Calculated properties

Q: What does r2SCAN+rVV10 give for trigonal ZrPtSe$_{4}$ [P-3m1]?
A: The calculated band gap is 0.21 eV.

Task: estimate the r2SCAN result for cubic Mg$_{2}$LiSi [Fm-3m].
Answer: volume 17.8 Å³ per atom

Task: estimate the linear response in r2SCAN result for cubic YbLa [Pm-3m].
Answer: electron-phonon coupling constant λ (r2SCAN) 0.93

Q: What does r2SCAN+rVV10 give for tetragonal Pt$_{4}$CsGe$_{3}$ [P4/mmm]?
A: The magnetic moment per atom is 0.00 Bohr magnetons per atom.